crystal  case  theory  remark  adlayer formation energy per adsorbate at 5.0 nm⁻², from CH$_4$(g), NH$_3$(g) and H$_2$(g) [eV]
an adlayer of Me-amd on Ru(10-11)  1.59 nm² cell, Me-amd: N,N'-dimethylacetamidinate  RPBE//rev-vdW-DF2  not checked against measurements; at best metastable in rev-vdW-DF2; a forced packing, past saturation  7.51